First-principles data

Within MGGAC, CdHg2S2Se (space group C2, No. 5) is found to have a computed max. energy gap near E_F of 1.665 eV and a computed energy separation between the highest filled and lowest empty states of 1.665 eV.

Within r2SCAN, Y4AuGaO (space group P21/m, No. 11) is found to have an electronic DOS in a window of about ±0.4 eV centered on the Fermi energy of 0.344 states/eV per atom.

Within r2SCAN+rVV10, a Sr2Ni2As2N(0 1 0) slab (space group C2/m, No. 12) (4.0 Å thick) is found to have an E_surf of 1.13 J m⁻².

Within HSE06, NbCoCuIn (space group F-43m, No. 216) is found to have a computed max. energy gap near E_F of 0.335 eV and a computed energy separation between the highest filled and lowest empty states of 0.335 eV.

The (110) surface of Fe3Al5 (space group P4/mmm) (4.1 Å film) was studied in r2SCAN, where its average nearest-neighbor distance ⟨d_NN⟩ equals 2.518 Å, its slab thickness d between the centres of the outermost atoms equals 2.998 Å and its shortest interatomic distance equals 2.489 Å.

The point defect Ni_Al (3-fold site) in RhAl3 (space group P63/mmc, No. 194) (1 out of 24) was studied in r2SCAN, where its electronic DOS in a window of about ±0.4 eV centered on the Fermi energy equals 0.191 states/eV per atom.

NbW2Mo (space group Immm, No. 71) was studied in PBEsol, where its compression modulus equals 277 GPa.

AgReO4 (space group I41/a, No. 88) was studied in LDA, where its computed max. energy gap near E_F equals 1.939 eV and its computed energy separation between the highest filled and lowest empty states equals 1.939 eV.